At the r²SCAN level, CaUO4 in R-3m (at 600 kelvin) shows a phonon thermal conductivity along the a axis of 5.6 W/mK, a b-axis lattice thermal conductivity of 5.6 W/mK and a κph ∥ c of 4.5 W/mK.